Crystal	Space group	Method	Formation energy [eV/atom]	experiment
O$_3$SrZr	Pmc2$_1$, orthorhombic	PBEsol	-3.40	O3SrZr (Pnma): formation enthalpy = -1778.2 kJ/mol, or -3.686 eV/atom (298 K)